Calculated properties

| Compound | Space group | System | Theory | Remark | Result |
|---|---|---|---|---|---|
| W | Pm-3n | antimony diffusion via vacancies, substituting for W, as a complex with a vacant W site | RPBE on r2SCAN geometries | the same calculation in r2SCAN missed its lab check on differences between solutes | diffusion activation energy at the equilibrium vacancy concentration 5.80 eV; Q at fixed vacancy concentration 2.33 eV |
| HfC | Fm-3m | Cr migration by the vacancy mechanism, on Hf's site, paired with a vacancy of Hf, rich limits set by the pure elements or spontaneous vacancies, ignoring other compounds | PBEsol on r2SCAN geometries | the same calculation in r2SCAN missed its lab check; a lower path may be missing; diffusion in real samples may be far faster | diffusion activation energy at the equilibrium vacancy concentration under Hf-rich conditions 11.98 eV; diffusion activation energy at the equilibrium vacancy concentration under C-rich conditions 10.77 eV |
| OsAl | Pm-3m | Sn migration by the vacancy mechanism, on Os's site, paired with a vacancy of Os, rich limits set by the pure elements or spontaneous vacancies, ignoring other compounds | PBEsol on r2SCAN geometries | the same calculation in r2SCAN missed its lab check; an upper bound; diffusion in real samples may be far faster | diffusion activation energy at the equilibrium vacancy concentration under Os-rich conditions 4.34 eV; diffusion activation energy at the equilibrium vacancy concentration under Al-rich conditions 3.64 eV |
| Ni2Al3 | P-3m1 | Sb migration by the vacancy mechanism, starting from Sb on Ni's site and a vacancy of Ni, whose lowest pair has Sb moved to Al's site, rich limits set by the pure elements or spontaneous vacancies, ignoring other compounds | optB86b-vdW on r2SCAN geometries | the same calculation in r2SCAN missed its lab check; may not be converged with the cell's size; an upper bound; diffusion in real samples may be far faster | diffusion activation energy at the equilibrium vacancy concentration under Ni-rich conditions 3.05 eV; diffusion activation energy at the equilibrium vacancy concentration under Al-rich conditions 1.51 eV |
| Ti3SiC2 | P63/mmc | cadmium diffusion via vacancies, substituting for Si, as a complex with a vacant Si site | optB86b-vdW on r2SCAN geometries | the same calculation in r2SCAN missed its lab check; diffusion in real samples may be far faster | diffusion activation energy at the equilibrium vacancy concentration, bulk Si reference 3.10 eV |
| ZrSi2 | Cmcm | nickel diffusion via vacancies, replacing Si, paired with a vacancy on the Si sublattice, axis lengths c < a < b, element-rich limits from the pure elements or spontaneous vacancy formation, ignoring other compounds | RPBE on r2SCAN geometries | the same calculation in r2SCAN missed its lab check; diffusion in real samples may be far faster | diffusion activation energy at the equilibrium vacancy concentration under Zr-rich conditions 1.23 eV; diffusion activation energy at the equilibrium vacancy concentration under Si-rich conditions 2.06 eV |